formula  case  theory  remark  energy change of the reaction [eV]
clean (111) surface of Rh  reaction NH2* → NH* + H* (ligand's decomposition on a metal; following NH3 → NH2* + H), A = 0.99 nm² per surface cell  rev-vdW-DF2//r2SCAN+rVV10  not checked against measurements; its electronic state is in doubt; r2SCAN+rVV10's magnetism here may be an artefact  -0.19